{"compound": "AlN (10-10) face with all top aluminum sites singly occupied by OH and all top nitrogen sites singly occupied by hydrogen", "system": "Cl atom (bonded to Al; accepting an H bond from O) of intact adsorbed AlMe2Cl, coverage 1.08 per nm²", "method": "r²SCAN ΔSCF on r²SCAN+rVV10 geometries", "remark": "not checked against measurements; the surface is metastable, as it has a lower form", "core-level Cl 2p3/2 binding-energy shift relative to Cl bonded to Al in gaseous AlMe2Cl [eV]": -1.90, "initial-state part of the Cl 2p3/2 shift (relative to Cl bonded to Al in gaseous AlMe2Cl) [eV]": -0.68, "final-state (screening) part of the Cl 2p3/2 shift (relative to Cl bonded to Al in gaseous AlMe2Cl) [eV]": -1.22}
{"compound": "Zr adatom on Cu(100)", "method": "RPBE", "remark": "the same calculation in r2SCAN+rVV10 missed its lab check on barriers", "lowest-barrier direction's hop activation energy [eV]": 0.436, "E_exch, barrier for swapping with a top-layer atom [eV]": 0.494}
{"compound": "a shorted capacitor of polar (Pca21) Hf0.5Zr0.5O2 (111) between Ru(0001) electrodes", "system": "6 cation planes thick, ordered alloy, hcp Ru strained to fit the film, abrupt single-domain model, polarization counted from cubic fluorite, with Nb in place of the metal of the electrode's first plane at its top interface, at the top electrode", "method": "PBEsol with a finer k-mesh on r²SCAN+rVV10 geometries", "remark": "the same calculation in r2SCAN+rVV10 missed its lab check; includes any change in the interface's bonding", "ferroelectric modulation of the electron barrier height (polarisation away from minus towards the electrode) [eV]": -0.22}
{"compound": "the aqueous cleavage of the Si-Si bond of SiF3-SiH2CH3 (a cluster model of carbon-doped silicon) by water", "system": "3 further explicit waters, in pure water, associative path", "method": "PBE0-D3(BJ)/SMD//B3LYP-D4", "remark": "this method missed its lab check; the change with temperature is unreliable; a lower path may exist", "log₁₀(k_TST/s⁻¹) per bond (pure H₂O, 80 °C)": -7.4, "log₁₀(k_TST/s⁻¹) per bond (pure H₂O, 160 °C)": -5.2}
{"compound": "Ir(CH2CHCH2)(CO)3* + H* → Ir(CO)3* + CH3CHCH2* on Ir(211) (5.5 H/nm² precoverage)", "system": "1.82 nm² cell", "method": "harmonic transition-state theory on optB88-vdW//rev-vdW-DF2", "remark": "the same calculation in rev-vdW-DF2 missed its lab check on clean surfaces' barriers; an adsorbed state may be short-lived; it may split as it lands; only an estimate, as no saddle converged; may be too fast, as any rise to the separated fragments isn't counted", "log10(kf/s⁻¹) at 200 °C, per site at unit coverages": 5.9, "log10(kf/s⁻¹) at 300 °C, per site at unit coverages": 7.0, "log10(kf/s⁻¹) at 400 °C, per site at unit coverages": 7.8}
{"compound": "TaN", "space_group": "P-6m2, No. 187", "system": "Sn in solid solution, rich limits set by the pure elements or spontaneous vacancies, ignoring other compounds", "method": "optB86b-vdW on r²SCAN geometries", "remark": "not checked against measurements; this route is in doubt", "equilibrium interstitial diffusion activation energy Q in the Ta-rich limit, measured from its lowest-energy site [eV]": 13.65, "equilibrium interstitial diffusion activation energy Q in the N-rich limit, measured from its lowest-energy site [eV]": 16.32}
{"compound": "AlTi2N", "space_group": "P63/mmc, No. 194", "system": "Zn_{N}", "method": "RPBE on r²SCAN geometries", "remark": "not checked against measurements", "defect formation energy of dissolved Zn, chemical potentials set by bulk Zn and N2 [eV]": 6.83}
{"compound": "Al–P bond cleavage in AlCl2(H2O)-PH2 (a cluster model of AlP) by H3PO4 in aqueous solution", "system": "3 further explicit waters, etchant at 1 mol/L, an alternative to the lowest path found, a path on which the metal first binds the new group", "method": "ωB97M-V/C-PCM//B3LYP-D4", "remark": "this method missed its lab check; rough, as a constrained structure stands in for a saddle; the metal has fewer neighbors than in many solids, so may react far more easily than its film; the metal may hold too few waters; ωB97M-V's barriers on metals are below measured ones", "free energy of activation ΔG_act (25 °C, max. rise from reactants or any prior minimum) [kJ mol⁻¹]": 55.2}
{"compound": "amorphous SiO2 with an OH coverage of 4.1 nm⁻²", "system": "etch step (*O)SiF3 + HF(g) + NH3(g) → *OH + NH3(g) + SiF4(g) (HF breaking the last Si-O back bond, with NH3 as the proton's relay; once the site has reacted with 2 HF), at a site where one Si atom starts bonded to F at 1.57, F at 1.57, F at 1.57, O at 1.59 Å, 1.45 nm² cell", "method": "RPBE//r²SCAN+rVV10", "remark": "r2SCAN+rVV10 missed its lab check on barriers; a higher saddle may lie on the way; a lower path may exist; a structure isn't fully relaxed; one patch of a glass that a learned potential made; one site of one small amorphous model; the saddle covers only a later part of the step; the saddle may be that of another motion; the surface is metastable, as it has a lower form", "transition-state energy relative to the separated reactants [eV]": -0.36}
{"compound": "adsorbate-free Mo(110)", "system": "band of the antisymmetric C-H stretch of CH3 bonded to C (the 3rd highest in wavenumber of 3 such; one mode per cell) at the reacting site after the step ZnEt2 → ZnEt* + Et*, 1.1 nm² cell", "method": "r²SCAN+rVV10", "remark": "such values missed their lab check in r2SCAN+rVV10; the product may have lower forms", "harmonic wavenumber [cm⁻¹]": 3016, "Morse-corrected vibrational frequency [cm⁻¹]": 2884, "harmonic frequency with H replaced by D [cm⁻¹]": 2231}
{"compound": "LaAlO3 in the amorphous state", "system": "reaction Al-O + NH3 → Al-NH2 + H-O of one molecule with one Al-O bond, at one 1.78 Å bond picked for a low transition state, with the attacked Al bonded to 4 O, and the leaving O to 2 Al and 2 La at angles of 99°, 109° and 136° to the bond", "method": "r²SCAN+rVV10", "remark": "barely checked against measurements; a learned potential made the glass; other bonds change too; probably about 0.2 eV too low, to judge by coupled cluster on molecules; the search is unsure in glasses with a metal; includes a lasting rearrangement of the glass", "energy of the transition state with respect to the separated reactants (free molecule and glass) [eV]": 0.47}
{"compound": "GaN(0001), with OH on three in four of the top Ga atoms and H2O on the rest, after adsorbing 3.8 HCl per nm²", "system": "removal of one surface atom as NH3(g), 1.05 nm² cell", "method": "RPBE//r²SCAN+rVV10", "remark": "not checked against measurements; a rebuilt layer, which a real surface needn't reach; an upper bound; the polar slab has an unscreened field; the starting surface has a lower form", "removal energy at the easiest site found, with any ligands taken from the surface [eV]": 0.80}
{"compound": "α-Ge", "system": "C_{Ge}-Bi_{Ge} pair, at the measured lattice, charge 0, spin 1/2, about C3v symmetry, nucleus: Ge with 4 Ge at 2.45 to 2.46 Å, 5.88 Å from the atom with the most spin, mean of 3 alike", "method": "PBEsol on HSE06 geometries", "remark": "the isotropic part lacks core polarization", "isotropic ⁷³Ge hyperfine constant [MHz]": -10.8, "⁷³Ge anisotropic hf coupling A_aniso (A∥ = A_iso + 2A_aniso) [MHz]": -0.30}
{"compound": "protonolysis reaction TaBr2I3(g) + HI(g) → TaBrI4(g) + HBr(g)", "method": "ωB97X-D3(BJ)", "entropy change of the reaction at 298 K and 1 bar [J/(mol K)]": 3.8, "ΔZPE_rxn [kJ mol⁻¹]": 1.3}
{"compound": "amorphous mixed oxide of indium, gallium and zinc in the atomic proportions 3:2:1", "system": "Ga atom (bonded to 4 O; 3.25 Å from the defect) at an O vacancy holding one H (charge -1; as H on metal; the missing O was bonded to 2 In and 1 Ga; nearest metals In at 1.9 Å, In at 2.1 Å, Ga at 2.4 Å, Ga at 3.3 Å and Ga at 3.4 Å)", "method": "DFT-r2SCAN", "remark": "not checked against measurements; a learned potential made the glass; it may ionize in a larger cell; metals trap two of the electrons, and in HSE06 such forms are almost never as stable as charge +1; without the cell's charged background, about 0.2 eV higher per unit of positive charge; with the core hole its sign may differ", "Ga 1s binding energy shift in the initial-state approximation, relative to the Ga mean in the pristine film [eV]": -0.03, "initial-state ΔBE(Ga 1s) vs. the same atom without the defect [eV]": -0.04}
{"compound": "(111)-oriented bixbyite In2O3 with a bare surface", "system": "surface O atom (bonded to In, and to Cl of the adsorbate; 0.8 Å above the adsorbate-free surface's top heavy atom) beside reacted ClF3 (split into ClF2 (on In and O) and F (on In)), coverage 0.56 per nm²", "method": "r²SCAN ΔSCF on r²SCAN+rVV10 geometries", "remark": "its lab check passed, but had no case like this; other products may be lower; less sure, as electrons probably drifted into a level that the hole pulls down", "O 1s BE (vs. E_vac of the adsorbate-free surface, one-point calibration to experiment) [eV]": 538.18, "O 1s chemical shift referenced to the substrate's own O 1s line [eV]": 3.24, "O 1s core-level shift from the substrate line (final-state part only) [eV]": 1.11}
{"compound": "Ga-Zn-O in the amorphous phase (Ga:Zn at. ratio 1:1)", "system": "O atom (bonded to 1 Ga and 2 Zn; 3.21 Å from the defect) at interstitial H (charge -1; as H on metal; nearest metals Ga at 1.6 Å, Zn at 1.7 Å, Zn at 2.7 Å, Ga at 2.7 Å and Ga at 3.2 Å)", "method": "DFT-r2SCAN", "remark": "not checked against measurements; a learned potential made the glass; usually not the lowest form at this charge; includes a lasting rearrangement of the glass; without the cell's charged background, about 0.2 eV higher per unit of positive charge; with the core hole its sign may differ", "O 1s binding energy shift in the initial-state approximation, relative to the O mean in the pristine film [eV]": -0.58, "initial-state ΔBE(O 1s) vs. the same atom without the defect [eV]": 0.16}
{"compound": "GaAs (space group F-43m) doped with 3.4×10²⁰ cm⁻³ Sn occupying 1.56% of the As sublattice", "system": "periodic array of neutral dopants, at the undoped r2SCAN lattice, no spin-orbit coupling", "method": "DFT-r2SCAN", "remark": "not checked against measurements; its carriers are neither clearly free nor bound", "v/v0 of the valence band, unfolded, at the energy one hole per dopant would reach": 0.88, "unfolded valence-band spectral weight retained at the filling level for one hole per dopant atom [%]": 62, "share of the band on Sn in the valence band at the level that one hole per dopant would reach [%]": 13, "valence-band character on the replaced host atom in the undoped crystal at the one-hole-per-dopant Fermi level [%]": 1.1}
{"compound": "sapphire (Al2O3)", "system": "Re_{Al}, in its lowest form at each charge", "method": "DFT-r2SCAN", "remark": "the supercell may bias an open shell's anisotropy; not checked against measurements", "minimum principal component of the elastic dipole tensor, charge state -1, Fermi level at the valence band maximum (positive for expansion) [eV]": 9.1, "P2 (principal elastic dipole components ordered P1 ≤ P2 ≤ P3, positive = expansive), q = -1, EF = E_VBM [eV]": 19.8, "maximum eigenvalue of the elastic dipole tensor Pij for q = -1 and EF = E_VBM (positive = expansive) [eV]": 20.7}
{"compound": "m-HfO2", "system": "W_{Hf}-Ca_{Hf} pair, charge +1, spin 1/2, about C1 symmetry, nucleus: W with 7 O at 1.81 to 2.30 Å, part of the defect, 3.76 Å from the atom with the most spin", "method": "DFT-HSE06", "remark": "transition-metal guests' couplings missed their lab check; this charge is never the stable one; the isotropic part lacks core polarization; in a test radical the isotropic part was over 25% off the all-electron value", "dipolar hyperfine constant T(¹⁸³W) (A∥ = A_iso + 2T) [MHz]": -0.06}
{"compound": "H-decorated V_N near the interface between HfO2 and GaN(0001)", "system": "1.5 Å into the GaN from interface 1, the Ga face, (0001), of GaN against HfO2", "method": "HISS", "remark": "one site in one model; the passivant doesn't stay bonded at the defect; includes a wider rearrangement of the stack; its depth differs with its charge; the same calculation in HSE06 missed its lab check", "+4/+2 trap level above the GaN valence band edge [eV]": 2.55, "+2/0 trap level above the GaN valence band edge [eV]": 3.42}
{"compound": "additional Cl atom in a-Mo2C", "system": "in one cell, at the most stable site, with nearby atoms Mo 2.34, Mo 2.38, Mo 2.38, Mo 2.45, Mo 2.95 Å away, without zero-point energy", "method": "DFT-r2SCAN", "remark": "not checked against measurements; the glass itself settled at a site, which makes this unsure; a site's energy may be too low, if the glass itself settled; a most stable site has a host atom moved to another place, and a lower one may have been missed; a learned potential made the glass", "solution energy per atom at the most stable site relative to Cl2 gas [eV]": 0.87}
{"compound": "RhSi", "space_group": "Pnma, No. 62", "system": "interstitial Be (Be_{i}) diffusion, axes b < a < c", "method": "PBEsol on r²SCAN geometries", "remark": "not checked against measurements", "migration barrier within the (100) plane [eV]": 1.70, "migration barrier in all three dimensions [eV]": 1.91, "solution energy at the highest saddle point, relative to bulk Be [eV]": 2.07}
{"compound": "Ga2O3 in the amorphous state", "system": "Ga atom (bonded to 4 O; 3.12 Å from the defect) at interstitial H (charge +1; as a hydroxyl; nearest metals Ga at 2.5 Å, Ga at 2.5 Å, Ga at 2.7 Å, Ga at 2.9 Å and Ga at 3.1 Å)", "method": "DFT-r2SCAN", "remark": "such values missed their lab check; a learned potential made the glass", "⁷¹Ga C_Q [MHz]": -16.3, "asymmetry parameter η of the electric field gradient tensor": 0.56}
{"compound": "reaction Ru(cymene)(tmm)* → Ru(cymene)* + tmm* on Ru(0001) precovered with 7.5 NH per nm²", "system": "1.59 nm² cell, cymene: p-cymene, tmm: trimethylenemethane", "method": "RPBE//rev-vdW-DF2", "remark": "the layer has a lower arrangement that the search missed; the layer rearranges into a lower form than its reference; the clean surface's value is doubtful; only an estimate, as no saddle converged; it binds differently on the clean surface", "ΔETS relative to the clean surface (gas-phase reference for both) [eV]": 2.05}
{"compound": "amorphous mixed oxide of indium, gallium and zinc in the atomic proportions 1:1:4", "system": "Ga atom (bonded to 4 O; 3.80 Å from the defect) at an O vacancy holding one H (charge -1; as H on metal; the missing O was bonded to 1 In and 2 Zn; nearest metals Zn at 1.6 Å, Zn at 1.8 Å, In at 1.8 Å, In at 2.8 Å and Zn at 2.8 Å)", "method": "DFT-r2SCAN", "remark": "such values missed their lab check; a learned potential made the glass; metals trap two of the electrons, and in HSE06 such forms are almost never as stable as charge +1", "⁷¹Ga C_Q [MHz]": 15.3, "asymmetry parameter η of the electric field gradient tensor": 0.70}
{"compound": "orthorhombic Sb2Se3", "system": "As_{Se}, on the 4c site with 5 Sb neighbours at a mean 3.00 Å, with the pure elements as reservoirs", "method": "r²SCAN+rVV10 with HSE06 band edges", "remark": "not checked against measurements", "formation energy with the Fermi level at midgap [eV]": 1.02, "stable charge state q at midgap EF [e]": -1}
{"compound": "ZrHfO4", "space_group": "Pc, No. 7", "system": "C_{O}, on the O site with 1 Hf + 2 Zr neighbours at a mean 2.11 Å, net spin 1 μB at charge +1 and 0 μB at charge 0, in a metastable form at charge +1", "method": "HISS", "remark": "one charge is never the lowest (negative U); the host also self-traps holes; such values missed their lab check", "emission bandwidth at 0 K for hole capture by a center of charge 0 [eV]": 0.55}
{"compound": "3C-SiC", "space_group": "F-43m, No. 216", "system": "Zn_{Si}, 3C polytype, charge -1, spin 1/2, about C3v symmetry, nucleus: Zn with 4 C at 2.01 to 2.19 Å, part of the defect, 2.19 Å from the atom with the most spin", "method": "PBEsol on HSE06 geometries", "quadrupole coupling constant of ⁶⁷Zn [MHz]": 43.9, "atomic spin population (Voronoi partitioning) [electrons]": 0.078}
{"compound": "bare In0.5Ga0.5As(110)", "system": "etch step (*As)2(*Br)2InBr → the surface without it + InBr3(g) (InBr3 leaving; once the site has reacted with 3 Br2), 1.46 nm² cell", "method": "HSE06-D3(BJ)//r²SCAN+rVV10", "remark": "not checked against measurements; the alloy is an ordered stand-in", "reaction energy to the separated products [eV]": 1.88}
{"compound": "rutile (TiO2)", "system": "Ni_{Ti}, charge +2, spin 1, about Cs symmetry, nucleus: Ni with 6 O at 1.85 to 1.87 Å, part of the defect, 1.86 Å from the atom with the most spin", "method": "DD-PBE0 on HSE06 geometries", "remark": "transition-metal guests' couplings missed their lab check; a lower, rearranged state exists; the ground state is unsure; the orbital term is left out, and may be large", "⁶¹Ni anisotropic hyperfine interaction constant b (A∥ = a + 2b) [MHz]": -1.99}
{"compound": "O vacancy near the amorphous ZrO2/amorphous Al2O3 interface", "system": "0.0 Å into the amorphous Al2O3 from interface 1, at a site bonded to 2 Al + 1 Zr", "method": "DFT-r2SCAN", "remark": "one site in one model; the glass itself may hold the carrier; not converged with the cell's size; an unsure charge correction; the same calculation in HSE06 missed its lab check", "ε(+1/0) − E_VBM, a-ZrO2 [eV]": 3.98}